Calculated properties

Task: estimate the r²SCAN-D4//ωB97X-D3(BJ) result for the gas-phase dissociative ionization e⁻ + SnOI → SnI⁺ + O + 2 e⁻ (remark: not checked against measurements).
Answer: thermochemical reaction threshold ΔE(0 K) 10.62 eV

Task: estimate the B2GP-PLYP-D3(BJ)//ωB97X-D3(BJ) result for the gas-phase ion-pair formation e⁻ + CuCp(CNMe) → CuCp⁺ + CNMe⁻ (as loosely held pieces) + e⁻ (CNMe: methyl isocyanide) (remark: not checked against measurements).
Answer: thermochemical reaction threshold ΔE(0 K) 10.14 eV